First-principles data

HfWGeSiO8 in P-1, on the lattice of HfPbGeSiO8; r2SCAN; average nearest-neighbor distance: 1.877 Å; mean distance between the tungsten site and the 6 closest atoms: 2.033 Å
magnesium monoxide (MgO), biaxially strained by +2.4% in the (001) plane, cell otherwise fixed; PBEsol; average nearest-neighbor distance: 2.105 Å; minimum first-shell distance around O: 2.105 Å; d_max from O to its first coordination shell: 2.155 Å
W3ReS4Se4 in P3m1, biaxially strained by +2% in the (0001) plane, cell otherwise fixed; r2SCAN+D3(BJ); average nearest-neighbor distance: 2.454 Å; minimum first-shell distance around W: 2.428 Å; d_max from W to its first coordination shell: 2.538 Å
rhombohedral elemental antimony in R-3m, uniaxial ε_[0001] = +2.4%, ε⊥ = 0; PBE; average nearest-neighbor distance: 2.947 Å; minimum first-shell distance around Sb: 2.947 Å; d_max from Sb to its first coordination shell: 2.947 Å
ordered Hf0.8Zr0.2Se2, 2D sheet, +2.4% equibiaxial in-plane strain; r2SCAN; average nearest-neighbor distance: 2.690 Å; out-of-plane distance between the outermost atoms: 3.034 Å; minimum first-shell distance around Hf: 2.687 Å; d_max from Hf to its first coordination shell: 2.693 Å
Cd8SSe7 in Pm, +2.25% shear strain between [100] and [001]; PBEsol; average nearest-neighbor distance: 2.609 Å; minimum first-shell distance around Se: 2.627 Å; d_max from Se to its first coordination shell: 2.653 Å
ordered Hg0.5Zn0.5S in P63mc, +6.75% shear deformation between [1-100] and [0001]; r2SCAN; average nearest-neighbor distance: 2.388 Å; minimum first-shell distance around Hg: 2.529 Å; d_max from Hg to its first coordination shell: 2.537 Å
B1 lead monosulfide, uniaxial ε_[001] = +2.4%, ε⊥ = 0; PBEsol; average nearest-neighbor distance: 2.952 Å; minimum first-shell distance around Pb: 2.952 Å; d_max from Pb to its first coordination shell: 3.023 Å
PtZrSe4, 2D sheet; PBEsol; average nearest-neighbor distance: 2.562 Å; out-of-plane distance between the outermost atoms: 3.231 Å; length of lattice vector a: 3.715 Å; lattice constant b: 6.039 Å; mean distance between the platinum site and the 6 closest atoms: 2.538 Å
cuprite (red copper oxide), +2.25% shear deformation between [001] and [110]; PBE; average nearest-neighbor distance: 1.865 Å; minimum first-shell distance around Cu: 1.864 Å; d_max from Cu to its first coordination shell: 1.868 Å
ordered Ta0.2Nb0.8C in R-3m, biaxially strained by +4.5% in the (0001) plane, cell otherwise fixed; PBE; average nearest-neighbor distance: 2.302 Å; minimum first-shell distance around C: 2.296 Å; d_max from C to its first coordination shell: 2.327 Å
NiOCl, 2D sheet, at the lattice parameters of CrOCl; LDA; average nearest-neighbor distance: 2.023 Å; out-of-plane distance between the outermost atoms: 4.692 Å; mean distance between the nickel site and the 4 closest atoms: 1.956 Å